Calculated properties

According to r²SCAN, CaZn₅O₆ (space group P3m1) has a computed smallest direct gap of 1.282 eV.

At the PET-MAD-S 1.6+D3(BJ) (machine-learned potential) level, LaAgOSe (space group I4₁md) (at 4 GPa) shows a volume of 19.0 Å³/atom.

At the PET-OMat-S+D3(BJ) (machine-learned potential) level, GeTi₃O₈ (space group P312) (-4.5% axial strain along [0001] at fixed cross-section) shows a lowest optical phonon at the zone centre (negative if imaginary) of -66.10 cm⁻¹.

According to PBEsol, TiGe (space group F4̄3m) (with the lattice vectors of PbGe) has a Poisson's ratio (Hill average) of 0.291, a longitudinal speed of sound in a polycrystal of 2.816 km/s, a transverse speed of sound in a polycrystal of 1.529 km/s and an elastic Debye temperature of 159.9 K.

At the WC level, TaZrSi2 (space group R-3m) (+2% biaxial strain in the (0001) plane) (remark: without LO-TO splitting) shows a top optical phonon of 368 cm-1.

At the PBE level, Ni₂₀Ga₃B₆ (space group Fm3̄m) shows a net moment of 0.00 μB/atom.

According to r²SCAN, MgHgSeTe (space group Pmm2) (remark: without LO-TO splitting) has a top optical phonon of 272 cm-1.

At the LAK level, Mg2Zn3O5 (space group R3m) shows a hole mass (harmonic mean over directions) of 0.985 m_e.

At the PET-OMat-S (machine-learned potential) level, ordered In₀.₂₅Ga₀.₇₅Sb (space group Amm2) (at 4 GPa) shows a volume of 29.2 Å³/atom.

According to rVV10, AlB₂Sb₃ (space group Amm2) has an energy of formation of 0.76 eV/atom.

At the LAK level, IrCuAl2 (space group P4/mmm) (at 4 GPa) shows a density of states within about 0.2 eV of the Fermi level of 0.248 states/eV per atom and a mean Fermi velocity of 7.033 10⁵ m/s.

According to PBEsol, Cu₂Pt₃ (space group P3̄m1) has a volume of 14.7 Å³/atom.

At the CHGNet 0.3.0 (machine-learned potential) level, L12 NbRu₃ (space group Pm3̄m) (-0.8% equibiaxial strain in (001)) shows a volume of 15.0 Å³/atom.

At the LAK level, Pb₂ZrSnO₆ (space group I4mm) (remark: doubtful) shows a hole mass (harmonic mean over directions) of 1.081 m_e.

According to PBE+D3(BJ), W3MoS2Se6 (space group Pm) (+1.5% uniaxial strain along [010]) has a longest distance from Mo to its first shell of neighbours of 2.534 Å and a mean transverse strain of -0.258 %.

At the PW91 level, PdGeO₂ (space group R3̄m) shows a density of states within about 0.2 eV of the Fermi level of 0.619 states/eV per atom and a mean Fermi velocity of 2.488 10⁵ m/s.